HSE06 run on Al4Sb3As (space group P-43m), Ga on Al's site, an ordered alloy, with the pure elements as reservoirs (remark: not checked against measurements) finished: formation energy with the Fermi level at midgap = 0.15 eV, energetically most favorable charge state, Fermi level halfway between VBM and CBM = 0.00 e, charge-state 0 formation energy (EF at the VB maximum) = 0.15 eV
HSE06 run on ceria (CeO2) (space group Fm-3m), Ca_Ce, μi = μi(pure element) for every species (remark: a hybrid suits this metal reservoir poorly; not checked against measurements) finished: formation energy with the Fermi level at midgap = 5.57 eV, energetically most favorable charge state, Fermi level halfway between VBM and CBM = -2 e, charge-state +2 formation energy (EF at the VB maximum) = 4.91 eV, charge-state +1 formation energy (EF at the VB maximum) = 5.29 eV, charge-state -2 formation energy (EF at the VB maximum) = 9.20 eV
HSE06 run on trigonal Te (space group P3_121), Sb_Te, μi = μi(pure element) for every species (remark: an unsure finite-size correction; not checked against measurements) finished: formation energy with the Fermi level at midgap = 0.14 eV
HSE06 run on ScAl7N8 (space group Cm), interstitial Au, an ordered alloy, with the pure elements as reservoirs (remark: a lower state may be missing; not checked against measurements) finished: formation energy with the Fermi level at midgap = 5.75 eV, energetically most favorable charge state, Fermi level halfway between VBM and CBM = 1 e, charge-state +3 formation energy (EF at the VB maximum) = 2.81 eV, charge-state +1 formation energy (EF at the VB maximum) = 3.08 eV, charge-state -1 formation energy (EF at the VB maximum) = 10.96 eV, charge-state -2 formation energy (EF at the VB maximum) = 16.02 eV
r²SCAN with HSE06 band edges run on LiNbO3-type LiTaO3, Br_O, μi = μi(pure element) for every species (remark: not checked against measurements) finished: formation energy with the Fermi level at midgap = 4.03 eV, energetically most favorable charge state, Fermi level halfway between VBM and CBM = 1 e
rev-vdW-DF2 with HSE06 band edges run on Al8SbAs7 (space group F-43m), interstitial H, an ordered alloy, with the pure elements as reservoirs (remark: a lower state may be missing; not checked against measurements) finished: formation energy with the Fermi level at midgap = 0.93 eV, energetically most favorable charge state, Fermi level halfway between VBM and CBM = -1 e
r²SCAN+rVV10 with HSE06 band edges run on alpha-GeTe, Al_i, μi = μi(pure element) for every species (remark: a lower state may be missing; the guest may have taken a host atom's site; not checked against measurements) finished: formation energy with the Fermi level at midgap = 1.24 eV, energetically most favorable charge state, Fermi level halfway between VBM and CBM = -1 e
HSE06 run on wurtzite ZnO (space group P63mc), Si on O's site, with the pure elements as reservoirs (remark: not checked against measurements) finished: formation energy with the Fermi level at midgap = 2.74 eV, energetically most favorable charge state, Fermi level halfway between VBM and CBM = 4 e, charge-state +4 formation energy (EF at the VB maximum) = -2.35 eV, charge-state +2 formation energy (EF at the VB maximum) = 1.42 eV
HSE06 run on BiSbTe3 (space group P2/m), Cu_i, ordered structure, atoms exchanged with the bulk elements (remark: an unsure finite-size correction; a lower state may be missing; not checked against measurements) finished: formation energy with the Fermi level at midgap = 0.26 eV, energetically most favorable charge state, Fermi level halfway between VBM and CBM = 1 e, charge-state +1 formation energy (EF at the VB maximum) = -0.06 eV
rev-vdW-DF2 with HSE06 band edges run on Al7BN8 (space group Cm), W_B, ordered structure, atoms exchanged with the bulk elements (remark: not checked against measurements) finished: formation energy with the Fermi level at midgap = 2.67 eV, energetically most favorable charge state, Fermi level halfway between VBM and CBM = 1 e
HSE06 run on 2H-MoTe2 (space group P63/mmc), interstitial Mn, with the pure elements as reservoirs (remark: a lower state may be missing; a hybrid suits this metal reservoir poorly; not checked against measurements) finished: formation energy with the Fermi level at midgap = 0.78 eV, energetically most favorable charge state, Fermi level halfway between VBM and CBM = 0.00 e, charge-state +1 formation energy (EF at the VB maximum) = 0.34 eV, charge-state 0 formation energy (EF at the VB maximum) = 0.78 eV, charge-state -1 formation energy (EF at the VB maximum) = 1.82 eV
r²SCAN+rVV10 with HSE06 band edges run on In4AsP3 (space group P-43m), interstitial Ni, an ordered alloy, with the pure elements as reservoirs (remark: a lower state may be missing; not checked against measurements) finished: formation energy with the Fermi level at midgap = 1.36 eV, energetically most favorable charge state, Fermi level halfway between VBM and CBM = 0.00 e